C16H15ClN2OS in P-1
functional: r2SCAN+rVV10
shortest H–N bond length: 1.02 Å
shortest C–H bond length: 1.08 Å
shortest C–O bond length: 1.23 Å
shortest C–N bond length: 1.33 Å
distance between nearest carbon atoms: 1.38 Å
shortest C–S bond length: 1.68 Å

La4Ni3FeO12 in P-1
functional: r2SCAN+U
shortest Fe–O bond length: 1.94 Å
shortest Ni–O bond length: 1.94 Å
shortest La–O bond length: 2.42 Å

H1 O4 Rb1 Se1 in P1
functional: DFT (r2SCAN)
shortest H–O bond length: 1.02 Å
shortest Se–O bond length: 1.62 Å
shortest Rb–O bond length: 2.86 Å

Ti3Rh4Ga in Pmma
functional: DFT (r2SCAN)
shortest Ti–Rh bond length: 2.60 Å
shortest Rh–Ga bond length: 2.66 Å

RbSrCrO4 (rubidium strontium chromium oxide) in P21/m
functional: r2SCAN+U
shortest Cr–O bond length: 1.69 Å
shortest Sr–O bond length: 2.51 Å
shortest Rb–O bond length: 2.96 Å

Ga2 Sb1 Se4 in P4/nnc
functional: r2SCAN+rVV10
shortest Ga–Se bond length: 2.41 Å
shortest Sb–Se bond length: 2.90 Å

BaMgGe2 in Pnma
functional: DFT (r2SCAN)
distance between nearest germanium atoms: 2.60 Å
shortest Mg–Ge bond length: 2.74 Å
shortest Ba–Ge bond length: 3.39 Å

Ag4BiF10 (silver bismuth fluoride) in I4/m
functional: DFT (r2SCAN)
shortest Ag–F bond length: 2.23 Å
shortest Bi–F bond length: 2.34 Å

Ru-Cu-Zn compound RuCuZn in P4/nmm
functional: DFT (r2SCAN)
distance between nearest copper atoms: 2.49 Å
shortest Cu–Zn bond length: 2.54 Å
distance between nearest ruthenium atoms: 2.56 Å

RbNa2CrF8 (rubidium sodium chromium fluoride) in P-1
functional: r2SCAN+U
shortest Cr–F bond length: 1.81 Å
distance between nearest fluorine atoms: 1.97 Å
shortest Na–F bond length: 2.26 Å
shortest Rb–F bond length: 2.92 Å

O8 Pt1 Rb1 S2 in P-1
functional: DFT (r2SCAN)
shortest S–O bond length: 1.44 Å
shortest Pt–O bond length: 1.96 Å
shortest Rb–O bond length: 2.97 Å

Hf2Fe3Si4 (hafnium iron silicide) in Cmce
functional: DFT (r2SCAN)
shortest Fe–Si bond length: 2.29 Å
shortest Hf–Si bond length: 2.73 Å

LiAlB14 in Imma
functional: DFT (r2SCAN)
distance between nearest boron atoms: 1.72 Å
shortest Al–B bond length: 2.08 Å
shortest Li–B bond length: 2.42 Å

Br1 Cl3 Cs2 Hg1 in Immm
functional: r2SCAN+rVV10
shortest Hg–Cl bond length: 2.64 Å
shortest Hg–Br bond length: 2.74 Å
shortest Cs–Cl bond length: 3.41 Å

Sr2HfMoO6 (strontium hafnium molybdenum oxide) in P21/c
functional: r2SCAN+U
shortest Mo–O bond length: 2.01 Å
shortest Hf–O bond length: 2.05 Å
shortest Sr–O bond length: 2.55 Å

AuSb2 (gold antimonide) in Pnnm
functional: r2SCAN+rVV10
shortest Au–Sb bond length: 2.76 Å